formula; space group; functional; remark; result
Zr2Fe2Ga; P4/mbm; DFT-r2SCAN; -; "interband imaginary permittivity ε″ at 3 eV 17; interband imaginary permittivity ε″ at 5 eV 11"
AuCu₃La₂As₄; P-4m2; DFT-r2SCAN; -; "ratio of absorption cross-section to particle volume for a small sphere suspended in water at wavelengths of 400 to 700 nm 14 μm²/μm³; ratio of absorption cross-section to particle volume for a small sphere suspended in water at wavelengths of 700 to 1350 nm 5.6 μm²/μm³"
CoFeGdSi₂; I-4m2; DFT-r2SCAN; -; "zz component of the Gd electric-field-gradient tensor in its principal axis system -9.22 ×10²¹ V/m²; η of the EFG at Gd 0.00; unsigned quadrupole coupling constant (QCC) of Gd 283 MHz; highest pure quadrupole resonance frequency of gadolinium 142 MHz; zz component of the Fe electric-field-gradient tensor in its principal axis system 0.08 ×10²¹ V/m²; η of the EFG at Fe 0.00"
TcCoSr₂O₆; P-1; r2SCAN+U; -; "mh* at 9° from [1−10] 2.5 m0; hole effective mass at 9° from the normal to the ab plane 4.5 m0; mh* at 3° from [110] 14 m0"
Ga₄CuRh₃La₂; P-4m2; DFT-r2SCAN; -; "mean atoms-in-molecules (AIM) charge on La 1.59 e; mean atoms-in-molecules (AIM) charge on Rh -1.10 e; mean atoms-in-molecules (AIM) charge on Cu -0.32 e; mean atoms-in-molecules (AIM) charge on Ga 0.11 e"
Y2AgAu; P4/mmm; DFT-r2SCAN; -; D(EF) with spin-orbit interaction 0.53 per eV per atom
C10H16ClN; P21; r2SCAN+rVV10 shifted to the HSE06 gap; -; "direct optical absorption onset E_onset at 1 μm⁻¹ 5.58 eV; calculated energy difference ΔE (absorption onset minus band gap) 0.14 eV; direct optical absorption onset E_onset at 10 μm⁻¹ 5.68 eV; optical absorption coefficient for vertical transitions at a wavelength of 589 nm 0.00 per μm; ideal solar cell efficiency η (thickness L = 0.5 μm, direct absorption) 0.0 %"
GaCuPt₂Y; I-4m2; DFT-r2SCAN; -; "mean atoms-in-molecules (AIM) charge on Y 1.86 e; mean atoms-in-molecules (AIM) charge on Pt -1.31 e; mean atoms-in-molecules (AIM) charge on Cu 0.15 e; mean atoms-in-molecules (AIM) charge on Ga 0.60 e"
Pt₅Pd₂Ta; I4/mmm; DFT-r2SCAN; -; "unsigned quadrupole coupling constant (QCC) of Pd 23.8 MHz; highest pure quadrupole resonance frequency of palladium 7.13 MHz"
Al₈Rh₂Ca; Pbam; DFT-r2SCAN; -; DOS at the Fermi level 0.14 per eV per atom
ZnRh₂; C2/m; DFT-r2SCAN; -; volume 13.6 Å3/atom
DyNd₃Tl₄S₈; R-3m; r2SCAN+rVV10; -; "mh (∥ ab) 0.52 m0; hole effective mass along the c axis 0.22 m0"
CHKN₄O; P2₁/c; r2SCAN+rVV10; -; "2p-projected electron count per N site in the occupied bands 3.4; occupied N 2p band center relative to the valence band maximum -4.78 eV; 1s-projected electron count per H site in the occupied bands 0.5; occupied H 1s band center relative to the valence band maximum -8.93 eV"
Lu₇GdO₁₂; I2₁2₁2₁; DFT-r2SCAN; -; "5d-projected electron count per Gd site in the occupied bands 1.2; occupied Gd 5d band center relative to the valence band maximum -2.58 eV; 4f-projected electron count per Gd site in the occupied bands 7.1; occupied Gd 4f band center relative to the valence band maximum -1.99 eV; 5d-projected electron count per Lu site in the occupied bands 1.2; occupied Lu 5d band center relative to the valence band maximum -2.59 eV"
Zr₂MnN₃; Immm; DFT-r2SCAN; -; "bare conduction-electron plasma energy Ep 3.11 eV; lowest plasmon frequency 13.78 eV; αs (opaque sample) 58 %; visible transmittance T_vis at a film thickness of 10 nm 34 %; mean interband ε″ (800–2500 nm) 13"
Au₆MnZr; C2/m; DFT-r2SCAN; -; "μ0M 0.37 T; spin polarization at the Fermi level -7 %"
IrAuAc₂O₈; P-1; DFT-r2SCAN; -; "average Bader volume per Au atom 20.0 Å^3; average Bader volume per Ac atom 20.4 Å^3; average Bader volume per Ir atom 10.2 Å^3; average Bader volume per O atom 12.6 Å^3"
IrScB₄; Pbam; DFT-r2SCAN; -; "G 142 GPa; Young modulus 359 GPa; Poisson's ratio ν 0.26; mass per unit volume 8.12 g cm⁻³; bulk modulus B 248 GPa; A^U 0.47"
ErPdGa; Pnma; DFT-r2SCAN; -; "stiffness coefficient c44 47.7 GPa; stiffness coefficient c55 13.1 GPa; stiffness coefficient c66 22.0 GPa"
Co₃VSc₂; P6₃/mmc; DFT-r2SCAN; -; "450 nm reflectance 60 %; 550 nm reflectance 57 %; 633 nm reflectance 58 %; 650 nm reflectance 58 %"
Cu₂BaGe; P6₃/mmc; DFT-r2SCAN; -; compression modulus 59 GPa
RbNaNpF6; P-31c; r2SCAN+U; -; magnetic moment at the Np site 2.58 Bohr magnetons
Ga₂Rh₂Ge; P-3m1; DFT-r2SCAN; -; "plasma frequency ωp 5.76 eV; square root of the mean-square Fermi velocity 6.68 ×10⁵ m/s; ρλ 10.1 ×10⁻¹⁶ Ω m²; ωp,min 4.77 eV; maximum plasma frequency 6.20 eV; resistivity–mean free path product along the best axis 8.94 ×10⁻¹⁶ Ω m²"
Sn₄Cu₃RhLa₂; P-4m2; DFT-r2SCAN; -; "ratio of absorption cross-section to particle volume for a small sphere suspended in water at wavelengths of 400 to 700 nm 19 μm²/μm³; ratio of absorption cross-section to particle volume for a small sphere suspended in water at wavelengths of 700 to 1350 nm 6.4 μm²/μm³"
C₃₂H₃₀Cl₂N₆Pd; C2; r2SCAN+rVV10; -; volume 10.1 Å3/atom
NpFe2Ge2; C2/m; DFT-r2SCAN; metallic, and in good metals electrons carry most of the heat; "B/G ratio 1.83; compressional wave velocity 4.28 km/s; transverse elastic wave velocity vt 2.41 km/s; Debye velocity 2.68 km/s; θ_Debye 309 K; minimum lattice thermal conductivity 0.76 W/m-K"
Ga₄Ag₂Ca₃; C2/m; DFT-r2SCAN; -; "CIELAB lightness L* 85; CIELAB a* (+ red, − green) -2; CIELAB b* 5; C*ab 5"
TaMnPt2; P4/mmm; DFT-r2SCAN; -; "reflectance trough wavelength 410 nm; reflectivity at the bottom of the spectral dip 53 %"
CuBSe2; C2/m; DFT-r2SCAN; -; "interband imaginary permittivity ε″ at 0.5 eV 29; interband imaginary permittivity ε″ at 0.75 eV 7.9; interband imaginary permittivity ε″ at 1 eV 7.3; interband imaginary permittivity ε″ at 1.25 eV 9.0; interband imaginary permittivity ε″ at 1.5 eV 10; interband imaginary permittivity ε″ at 2 eV 4.6"
Al₃ReCe₂; P6₃/mmc; DFT-r2SCAN; -; net magnetic moment μ 0.00 μB/atom
C₁₂H₁₀CdN₆O₃; P-1; r2SCAN with spin–orbit coupling; -; r2SCAN band gap with spin-orbit coupling 3.33 eV
Co₆Sc₂B; I4/mmm; DFT-r2SCAN; metallic, and in good metals electrons carry most of the heat; "B/G ratio 2.40; compressional wave velocity 5.87 km/s; transverse elastic wave velocity vt 3.04 km/s; Debye velocity 3.40 km/s; θ_Debye 444 K; minimum lattice thermal conductivity 1.3 W/m-K"